| Compound | System | Functional | Remark | Energy relative to the polar Pca21 phase [meV per formula unit] |
|---|---|---|---|---|
| monoclinic (P21/c) ZrO2 with Er on 18.8% of the cation sites and compensating vacancies on 4.69% of the O sites | stress-free, one quasi-random Zr26Er6O61 cell | r²SCAN+rVV10 | not checked against measurements; the polar phase is strongly distorted; a more distorted form of the stress-free polar phase is lower | -8.7 |